Within r2SCAN+rVV10, C6H8I2N2Ni (P2/c) is found to have a computed band gap of 1.17 eV. Within DFT (r2SCAN), cubic AlF6Li (Fm-3m, No. 225) is found to have a volume per atom of 12.8 Å3/atom. monoclinic Bi2O4Pb (C2/m, No. 12) was studied in r2SCAN+rVV10 (remark: doubtful: it relaxed to a cell whose proportions differ from the given one's by over 8%), where its computed band gap equals 1.42 eV. orthorhombic Ag2Te3 (Fdd2, No. 43) was studied in optB88-vdW, where its computed band gap equals 0.00 eV.